DFT results

Calculations on niobium tungsten molybdenum silicide (NbWMoSi$_6$) (space group Fmm2) (-1.2% biaxial strain parallel to (001)) with DFT (r2SCAN) yield a unit-cell parameter a of 4.514 Å, a cell length b of 7.831 Å, a cell parameter along the c axis of 13.75 Å, a D$_{calc}$ of 7.395 g/cc, an average distance from each atom to its closest neighbor of 2.603 Å and a shortest Nb–X distance (X in the first shell) of 2.605 Å.
Calculations on ordered Ga$_{0.75}$Al$_{0.25}$P$_{0.5}$As$_{0.5}$ (space group Amm2) with DFT (PBE) yield a unit-cell parameter a of 3.976 Å, a cell length b of 7.950 Å, a cell parameter along the c axis of 11.25 Å, a D$_{calc}$ of 4.185 g/cc and an average distance from each atom to its closest neighbor of 2.418 Å.
With DFT (PBEsol), we obtain for In2GaAlN4 (space group Pm) a unit-cell parameter a of 5.409 Å, a cell length b of 3.314 Å, a cell parameter along the c axis of 5.797 Å, a D$_{calc}$ of 6.112 g/cc, an average distance from each atom to its closest neighbor of 1.972 Å and a cell angle beta (conventional cell) of 90.06 degrees.
Calculations on ordered WS$_{1.75}$Te$_{0.25}$ (space group P3m1) (uniaxial strain ε = +1.5% along [11-20]) with PBE+D3(BJ) yield a unit-cell parameter a of 3.198 Å, a cell parameter along the c axis of 24.62 Å, a D$_{calc}$ of 8.207 g/cc, an average distance from each atom to its closest neighbor of 2.433 Å, a shortest W–X distance (X in the first shell) of 2.397 Å and a longest W–neighbour distance in the first coordination sphere of 2.710 Å.